Computed values

| crystal | space group | functional | remark | E$_{mix}$ (ref. Pd$_4$Te and Pd$_4$Se, both Fdd2) [meV/atom] |
|---|---|---|---|---|
| Pd8TeSe | C2 | PBEsol | doubtful: the cell and its end members may not have kept one structure | -7.336 |